Crystal; Symmetry; Method; Result
FeZn2; Cmcm; DFT (r2SCAN); net magnetic moment 0.85 μB per atom
Mg3SSe2; P-3m1; r2SCAN+rVV10; "density 3.76 g/cm³; energy above competing phases 11 meV/atom; cohesive energy 3.86 eV/atom"